Within DFT-LDA, Y4P3Bi (Pm-3m, #221) (pressurized to 2 GPa) is found to have a reflectance at 589 nm of 37.28 %, an index of refraction n for 589 nm light of 3.043, a k at 589 nm of 1.750, an index of refraction n for 193 nm light of 1.701 and a k at 193 nm of 2.137.
Ag4Mg5Tl (P4/mmm) (+3% biaxial strain in the (001) plane) was studied in DFT (PBEsol), where its reflectance at 589 nm equals 83.32 %, its index of refraction n for 589 nm light equals 1.028, its k at 589 nm equals 4.533, its index of refraction n for 193 nm light equals 0.555 and its k at 193 nm equals 1.326.
Ti2Ag5 (I4/mmm) was studied in r2SCAN meta-GGA, where its reflectance at 589 nm equals 73.22 %, its index of refraction n for 589 nm light equals 2.119, its k at 589 nm equals 4.683, its index of refraction n for 193 nm light equals 0.980 and its k at 193 nm equals 1.736.
Within LAK, HfPd4Sn3 (R-3m, #166) is found to have a reflectance at 589 nm of 50.04 %, an index of refraction n for 589 nm light of 3.507, a k at 589 nm of 2.787, an index of refraction n for 193 nm light of 1.250 and a k at 193 nm of 2.173.
V2MoC2 (Cmc21) (on the lattice of V2CrC2) was studied in DFT (PBEsol), where its reflectance at 589 nm equals 51.98 %, its index of refraction n for 589 nm light equals 3.156, its k at 589 nm equals 3.003, its index of refraction n for 193 nm light equals 2.334 and its k at 193 nm equals 2.127.
Pt2S2SeTe (P21/m) was studied in DFT (PBEsol), where its reflectance at 589 nm equals 54.35 %, its index of refraction n for 589 nm light equals 3.779, its k at 589 nm equals 3.205, its index of refraction n for 193 nm light equals 1.871 and its k at 193 nm equals 1.760.
InAlPAs (I41md, #109) was studied in r2SCAN meta-GGA, where its reflectance at 589 nm equals 43.40 %, its index of refraction n for 589 nm light equals 4.271, its k at 589 nm equals 1.549, its index of refraction n for 193 nm light equals 1.362 and its k at 193 nm equals 2.541.
Within rMS-RPBEl, AgMnS2 (P63/mmc, #194) is found to have a reflectance at 589 nm of 38.39 %, an index of refraction n for 589 nm light of 3.481, a k at 589 nm of 1.588, an index of refraction n for 193 nm light of 1.310 and a k at 193 nm of 1.337.
Y3PdAg2 (P4/mmm) (on the lattice of Y3PdZn2) was studied in DFT (PBEsol), where its reflectance at 589 nm equals 51.67 %, its index of refraction n for 589 nm light equals 1.506, its k at 589 nm equals 2.487, its index of refraction n for 193 nm light equals 1.472 and its k at 193 nm equals 2.105.
Within r2SCAN meta-GGA, Tl2AlF6 (C2/m, #12) is found to have a reflectance at 589 nm of 4.179 %, an index of refraction n for 589 nm light of 1.317, a k at 589 nm of 0.360, an index of refraction n for 193 nm light of 1.611 and a k at 193 nm of 0.282.
Ag3GeS4 (Pmn21) (+2% uniaxial strain along [001]) was studied in DFT (PBEsol), where its reflectance at 589 nm equals 19.62 %, its index of refraction n for 589 nm light equals 2.531, its k at 589 nm equals 0.357, its index of refraction n for 193 nm light equals 2.206 and its k at 193 nm equals 1.568.
Within DFT (PBEsol), InTe (Fm-3m) (-1% uniaxial strain along [110]) is found to have a reflectance at 589 nm of 54.19 %, an index of refraction n for 589 nm light of 4.762, a k at 589 nm of 2.895, an index of refraction n for 193 nm light of 1.205 and a k at 193 nm of 2.227.
Cd3BeS3Se (P4/mmm, #123) was studied in DFT (PBEsol), where its reflectance at 589 nm equals 32.48 %, its index of refraction n for 589 nm light equals 3.648, its k at 589 nm equals 0.096, its index of refraction n for 193 nm light equals 1.237 and its k at 193 nm equals 2.047.
Within r2SCAN meta-GGA, In2B2Al3As7 (R3m) (-1% biaxial strain in the (0001) plane) is found to have a reflectance at 589 nm of 32.72 %, an index of refraction n for 589 nm light of 3.621, a k at 589 nm of 0.419, an index of refraction n for 193 nm light of 1.405 and a k at 193 nm of 2.730.
PdPb (Pnma, #62) was studied in r2SCAN meta-GGA, where its reflectance at 589 nm equals 66.23 %, its index of refraction n for 589 nm light equals 2.397, its k at 589 nm equals 4.106, its index of refraction n for 193 nm light equals 0.960 and its k at 193 nm equals 1.819.
Ti3Co2RuSi3 (Amm2, #38) was studied in r2SCAN meta-GGA, where its reflectance at 589 nm equals 57.54 %, its index of refraction n for 589 nm light equals 3.850, its index of refraction n for 193 nm light equals 1.802 and its k at 193 nm equals 1.829.